DFT results

| formula | case | functional | remark | result |
|---|---|---|---|---|
| Ti transport along the coincidence interface of Cu(111) with TaN(0001) of WC type, Ta-terminated | matched at 4:3 surface cells, rotated by 30°, TaN strained by -0.6% and -0.6% | r²SCAN | this method missed its lab check; an idealized interface | energy of substitutional Ti relative to the lowest-energy Ti configuration there 0.00 eV; ΔE(Ti_Cu–V_Cu) vs. the lowest-energy Ti configuration there 0.58 eV |
| Ti transport along the coincidence interface of Rh(111) with TaN(0001) of WC type, Ta-terminated | matched at 16:13 surface cells, rotated by 13.9°, TaN strained by 1.5% and 1.5% | GGA-PBEsol | the same calculation in r2SCAN missed its lab check; an idealized interface | energy of substitutional Ti relative to the lowest-energy Ti configuration there 0.00 eV; ΔE(Ti_Rh–V_Rh) vs. the lowest-energy Ti configuration there 1.50 eV |